NaLiNb2O6 (R3), biaxial ε∥ = +1%, (0001) plane by PBE -> average electron effective mass 1.16 m₀
ScInGaN3 (P3m1), biaxial ε∥ = -0.8%, (10-10) plane by SCAN (remark: doubtful) -> average electron effective mass 0.41 m₀
BaSrZr2O6 (P4/mmm) by r2SCAN -> average electron effective mass 0.50 m₀
MgGe2HfO5 (P3m1) by r²SCAN+rVV10 -> average electron effective mass 0.67 m₀